{"compound": "V_O defect in amorphous InGaZnO4 generated with a cooling rate of 270 K/ps", "system": "168-atom sample no. 7, Fermi level at the conduction band minimum, against ½O2", "method": "DD-PBE0", "remark": "a learned potential made the glass; not checked against measurements; corrected for the glass's own relaxation", "formation energy of the most favorable site in the +2 charge state [eV]": 2.79}